{"compound": "α-Al2O3", "space_group": "R-3c", "system": "Ge on Al's site next to Si on Al's site, charge +1, spin 1/2, about C1 symmetry, nucleus: Ge with 5 O at 1.87 to 2.14 Å, part of the defect and with the most spin", "method": "HSE06", "remark": "this charge is never the stable one", "nuclear quadrupole coupling constant C_Q of ⁷³Ge [MHz]": -19.0, "quadrupole asymmetry parameter": 0.61, "N↑ − N↓ in the atom's Voronoi cell [electrons]": 0.400, "net s-electron spin within the atom's projector augmented-wave sphere [electrons]": 0.412, "net p-electron spin within the atom's projector augmented-wave sphere [electrons]": 0.016}
{"compound": "3C-SiC", "system": "Cu-on-C substitution (Cu_C), neutral charge state, spin moment 3 μ_B, defect density 1×10²⁰ cm⁻³, within the RTA at 300 K", "method": "HSE06 (partly with r2SCAN force constants) + T-matrix and Boltzmann transport", "remark": "the same calculation in r2SCAN missed its lab check; leaves out scattering by the defect's spin or reorientation; may not be converged in the phonon mesh; from a small supercell, whose images affect the defect strongly", "phonon frequency at 50% thermal conductivity accumulation [THz]": 2.1, "phonon mean free path at 50% cumulative thermal conductivity [nm]": 2200}
{"compound": "Ru", "space_group": "P63/mmc, #194", "system": "Mn_Ru–Mn_Ru defect pair, 96-site cell, d = 4.25 Å (sites 4.27 Å apart), 3 host neighbours in common, FM-aligned moments", "method": "r2SCAN", "remark": "this method missed its lab check on indium's pairs in Cu and Ag; the functionals find different magnetic states; this functional magnetizes the host in some of these cells, perhaps spuriously", "pair binding energy (positive when binding is favorable) [eV]": -0.015}
{"compound": "diffusion of the substitutional Mn–Al-vacancy pair along the Σ3 (112)[1-10] STGB of CsCl-type IrAl", "method": "RPBE", "remark": "not checked against measurements", "segregation energy relative to the same defect in bulk IrAl (negative = favourable) [eV]": 0.44}
{"compound": "α-quartz SiO2", "system": "Si vacancy neighboring a H interstitial defect (V_Si–H_i), total magnetic moment 1 μB for q = -2 and 0 μB for q = -3, metastable configuration at q = -2", "method": "r2SCAN", "remark": "one charge is never the lowest (negative U); an unsure charge correction; such barriers missed their lab check, and real ones can be far lower", "classical electron-capture energy barrier from the crossing of the configuration-coordinate curves, initial charge -2 [eV]": 0.89, "nonradiative electron capture barrier in the Marcus approximation, charge state -2 before capture [eV]": 1.55}
{"compound": "amorphous In-Ga-Zn-O (In:Ga:Zn = 1:4:1)", "system": "O atom (neighbours Ga at 1.93 Å (which has 5 O), Zn at 1.98 Å (4 O), Ga at 1.98 Å (5 O), Ga at 2.05 Å (5 O)), pristine, quenched model 7, 1 eV broadening, energies calibrated against the measured ZnO peak", "method": "LAK with a full core hole on r2SCAN geometries", "remark": "not checked against measurements; a learned potential made the glass", "O K-edge σ_abs at peak 1 of 2 [Mb]": 1.23, "O K-edge absorption cross section at the 2nd of 2 peaks [Mb]": 0.92}
{"compound": "amorphous Ga-Zn oxide (Ga:Zn = 1:1)", "system": "Ga atom (with a share of the trapped electrons; neighbours O at 1.89, 1.93 and 1.98 Å; nearest metal Ga at 2.54 Å; 1.55 Å from the defect) at an O vacancy (charge 0; the missing O was bonded to 2 Ga and 1 Zn; nearest metals Ga at 1.5 Å, Ga at 1.7 Å, Zn at 2.5 Å, Ga at 3.5 Å and Ga at 3.8 Å)", "method": "HSE06 ΔSCF on r2SCAN geometries", "remark": "not checked against measurements; a learned potential made the glass", "ΔE_B(Ga 2p) with respect to the pristine-film Ga average [eV]": 0.03}
{"compound": "hydrogen-terminated silicon (110) surface (one H per topmost atom) after replacing 0.8 hydrogen atoms per square nanometer with fluorine", "system": "recoil ejection of SiF from the surface, SiF with 3 Si-Si bonds to the surface given 10.1 eV of translational energy straight out along the normal, its Si starting 1.31 Å under the highest atom, single run in a 1.25 nm² cell at 0 K", "method": "r2SCAN molecular dynamics", "potential energy gain after 93.6 fs [eV]": 7.38, "potential energy gain after 120.6 fs [eV]": 7.72}
{"compound": "Ti substituting for Si at the coincidence interface of Si-terminated CoSi2(111) with N-terminated WC-type TaN(0001)", "system": "one solute atom per 0.86 nm², matched at 7:12 surface cells, rotated by 10.9°, TaN strained by -2.2% and -2.2%", "method": "RPBE", "remark": "the same calculation in r2SCAN missed its lab check; an idealized interface, with no sites tried inside the TaN; a lower structure may exist; the clean interface may be only metastable; the conductor would break within itself first; the fracture surfaces are metastable", "Rice-Wang ΔW_sep per solute, solute retained on the cleaved TaN surface (< 0 embrittling) [eV]": -0.37}
{"compound": "clean (001) face of HfO2 in the monoclinic phase", "system": "surface Hf atom (bonded to 6 O and H; 1.0 Å below the adsorbate-free surface's top heavy atom) beside reacted Si2H6 (split into H5Si2 (on Hf and O) and H (on Hf)), θ = 0.95 nm⁻²", "method": "r2SCAN ΔSCF on r2SCAN+rVV10 geometries", "remark": "its lab check passed, but had no case like this; the surface is metastable, as it has a lower form; its calibration, in a metal, may not carry over; other products may be lower; less sure for a transition metal in a compound", "Hf 4f7/2 core ionization energy (relative to the vacuum level of the surface with no adsorbate, calibrated using one experimental peak) [eV]": 21.88}
{"compound": "AlMo3", "space_group": "Pm-3n, #223", "system": "Ga diffusion via vacancies, initial configuration Ga on Mo site plus V(Mo), ground-state pair has Ga shifted to the Al site", "method": "r2SCAN", "QTAIM charge of Ga in the ground-state configuration [e]": -0.49, "Ga magnetic moment in the lowest-energy configuration [μ_B]": 0, "defect-induced volume change upon relaxation, lowest-energy state [Å^3]": -3.8, "d_min(Ga-Al) in the lowest-energy configuration [angstrom]": 2.67, "d_min(Ga-Mo) in the lowest-energy configuration [angstrom]": 2.74}
{"compound": "TiAl2", "space_group": "Cmmm, #65", "system": "N interstitial defect neighboring an Al vacancy (N_i–V_Al), vacancy on the 2d Al site, in a hole beside the vacant site, with the a axis shorter than b", "method": "PBEsol", "remark": "not checked against measurements", "defect formation energy relative to the lowest-energy N site at the Al-rich limit where a native defect becomes spontaneous [eV]": 1.97, "defect formation energy relative to the lowest-energy N site at the Ti-rich limit where a native defect becomes spontaneous [eV]": 1.24, "ΔE_f relative to the most stable N site (midpoint chemical potentials) [eV]": 1.60}
{"compound": "tetragonal (P4mm) KNbO3(001) sandwiched between short-circuited Fe(001) electrodes", "system": "film of 17 cation planes, both ends NbO2, iron (bcc) electrodes strained to the film, abrupt, single domain, numbering from the interface with negative polarization bound charge", "method": "r2SCAN+rVV10", "remark": "not checked against measurements", "Fermi-level density of states of cation layer 1 [per eV per cation]": 0.15, "Fermi-level density of states of cation layer 2 [per eV per cation]": 0.0029, "Fermi-level density of states of cation layer 3 [per eV per cation]": 0.0080, "Fermi-level density of states of cation layer 4 [per eV per cation]": 0.00016, "Fermi-level density of states of cation layer 5 [per eV per cation]": 0.00093, "Fermi-level density of states of cation layer 6 [per eV per cation]": 1.7e-05}
{"compound": "Al3Ru2", "space_group": "I4/mmm, #139", "system": "isolated [100] nanowire with a diameter of 0.75 nm, made, longitudinal transport at 300 K, one 10-atom Al6Ru4 unit per period", "method": "r2SCAN", "remark": "not checked against measurements; magnetic here, unlike the bulk, perhaps spuriously; functionals differ widely on its moments; another spin state competes", "ballistic conductance [G₀]": 4.36, "ballistic conductance per unit cross-sectional area [×10¹⁵ S/m²]": 0.769, "specific ballistic conductance (G/A) divided by its bulk value": 1.58, "electrical conductivity normalized to the bulk value for the same constant relaxation time": 1.03, "relative contribution of the majority spin channel to the total ballistic conductance [%]": 48}
{"compound": "transition state of the gas-phase protolysis TaH3Cp2 + HCOOH → TaH2(HCOO)Cp2 + H2", "system": "reaction path with spin multiplicity 1", "method": "ωB97X-D3(BJ)", "modulus of the imaginary frequency ω‡ [cm-1]": 598, "Ta···H separation in the additional bonding contact between the reactants [angstrom]": 2.25, "Mayer bond order of the extra tantalum–hydrogen bond connecting the two reactant fragments": 0.20, "net Hirshfeld charge on the first reactant moiety [e]": 0.31}
{"compound": "Ti2CN", "space_group": "I41/amd", "system": "Na migration by the interstitial mechanism, an ordered alloy", "method": "PBEsol on r2SCAN geometries", "remark": "not checked against measurements", "barrier to long-range 3D migration [eV]": 0.65, "formation energy of the highest transition state for Na migration, referenced to bulk Na [eV]": 10.64}